Computed values

When an O atom (neighbours Zn at 2.01 Å (which has 4 O), In at 2.14 Å (5 O), In at 2.14 Å (5 O), In at 2.37 Å (5 O)) in amorphous In-Ga-Zn oxide (In:Ga:Zn = 2:1:3) (defect-free, quenched sample 2, 1 eV broadening, energy scale calibrated to ZnO's measured peak) is calculated with r2SCAN with a full core hole (remark: not checked against measurements; a learned potential made the glass), the cross section at the 1st of 3 maxima in the O K-edge NEXAFS spectrum is 1.14 Mb, the O K-edge XAS peak cross-section (peak 2 of 3) is 0.77 Mb and the σ_peak (O K-edge XAS, peak 3 of 3) is 0.76 Mb.